Simulation summary

nickel(II) sulfate (NiSO4) (Pnma), temperature: 300 | DFT-HSE06 (remark: without scattering by spins) | lattice thermal conductivity (LTC) along the highest-LTC direction, HSE06-BTE, 300 K 2.83 W m-1 K-1 | directionally averaged lattice thermal conductivity κ_L of the isotopically pure crystal at room temperature from the HSE06 phonon BTE 2.28 W m-1 K-1 | HSE06 lattice thermal conductivity in the a direction at room temperature from the phonon BTE 2.83 W m-1 K-1 | lattice thermal conductivity along the b axis at room temperature from the Boltzmann transport equation with HSE06 2.04 W m-1 K-1 | κ_L along c at room temperature (HSE06, phonon BTE) 1.90 W m-1 K-1
BaW2O4(PO4)2 (P21/c), temperature: 300 | DFT-HSE06 | lattice thermal conductivity (LTC) along the highest-LTC direction, HSE06-BTE, 300 K 4.10 W m-1 K-1 | directionally averaged lattice thermal conductivity κ_L of the isotopically pure crystal at room temperature from the HSE06 phonon BTE 2.58 W m-1 K-1 | proportion of heat-carrying phonon scattering due to 4-phonon interactions at room temperature (Peierls-Boltzmann equation, HSE06 hybrid functional) 11.9 % | phonon mean free path at 50% cumulative lattice thermal conductivity at room temperature (BTE, HSE06) 15.0 nm | HSE06 lattice thermal conductivity in the a direction at room temperature from the phonon BTE 4.01 W m-1 K-1 | lattice thermal conductivity along the b axis at room temperature from the Boltzmann transport equation with HSE06 1.78 W m-1 K-1
perovskite calcium titanium oxide (Pnma) | DFT-HSE06 | lattice thermal conductivity (LTC) along the highest-LTC direction, HSE06-BTE, 300 K 3.20 W m-1 K-1
Cu2SiSe3 (Cc) | DFT-HSE06 | lattice thermal conductivity (LTC) along the highest-LTC direction, HSE06-BTE, 300 K 2.30 W m-1 K-1
LaSiBO5 (P31) | DFT-HSE06 | lattice thermal conductivity (LTC) along the highest-LTC direction, HSE06-BTE, 300 K 5.75 W m-1 K-1
strontium zinc oxide (SrZnO2) (Pnma) | DFT-HSE06 | lattice thermal conductivity (LTC) along the highest-LTC direction, HSE06-BTE, 300 K 6.20 W m-1 K-1
Mg5SeS4 (I4/mmm) | DFT-HSE06 | lattice thermal conductivity (LTC) along the highest-LTC direction, HSE06-BTE, 300 K 7.88 W m-1 K-1
LaYO2(O2) (Cm), temperature: 300 | DFT-HSE06 | lattice thermal conductivity (LTC) along the highest-LTC direction, HSE06-BTE, 300 K 8.25 W m-1 K-1 | directionally averaged lattice thermal conductivity κ_L of the isotopically pure crystal at room temperature from the HSE06 phonon BTE 7.38 W m-1 K-1 | proportion of heat-carrying phonon scattering due to 4-phonon interactions at room temperature (Peierls-Boltzmann equation, HSE06 hybrid functional) 5.4 % | phonon mean free path at 50% cumulative lattice thermal conductivity at room temperature (BTE, HSE06) 27.7 nm | HSE06 lattice thermal conductivity in the a direction at room temperature from the phonon BTE 8.09 W m-1 K-1 | lattice thermal conductivity along the b axis at room temperature from the Boltzmann transport equation with HSE06 7.88 W m-1 K-1
AuInSe2 (I-42m) | DFT-HSE06 | lattice thermal conductivity (LTC) along the highest-LTC direction, HSE06-BTE, 300 K 3.49 W m-1 K-1
chalcopyrite copper gallium telluride (I-42d), temperature: 300 | DFT-HSE06 | lattice thermal conductivity (LTC) along the highest-LTC direction, HSE06-BTE, 300 K 10.26 W m-1 K-1 | directionally averaged lattice thermal conductivity κ_L of the isotopically pure crystal at room temperature from the HSE06 phonon BTE 10.09 W m-1 K-1 | proportion of heat-carrying phonon scattering due to 4-phonon interactions at room temperature (Peierls-Boltzmann equation, HSE06 hybrid functional) 15.2 % | phonon mean free path at 50% cumulative lattice thermal conductivity at room temperature (BTE, HSE06) 160.5 nm | HSE06 lattice thermal conductivity in the a direction at room temperature from the phonon BTE 9.73 W m-1 K-1 | lattice thermal conductivity along the b axis at room temperature from the Boltzmann transport equation with HSE06 9.73 W m-1 K-1; vs experiment: thermal conductivity = 0.064 W/(cm K) (chalcopyrite)
YInN2 (Pmma) | DFT-HSE06 | lattice thermal conductivity (LTC) along the highest-LTC direction, HSE06-BTE, 300 K 24.49 W m-1 K-1
FeSi4P4 (P1) | DFT-HSE06 | lattice thermal conductivity (LTC) along the highest-LTC direction, HSE06-BTE, 300 K 53.79 W m-1 K-1 | HSE06 isotope effect P = κ_pure/κ_nat − 1 on the lattice thermal conductivity at room temperature 1.7 %